Calculated properties

Calculations on an As-on-Al substitution (As_Al) in 2H-aluminium nitride (charge +1, spin 1/2, about Cs symmetry, nucleus: Al with 4 N at 1.88 to 1.90 Å, 4.68 Å from the atom with the most spin, mean of 2 alike) with DD-PBE0 on HSE06 geometries (remark: this charge is never the stable one) yield a quadrupole coupling constant C_Q(²⁷Al) of 1.94 MHz and a net spin within the atom's Voronoi cell of 0.002 electrons.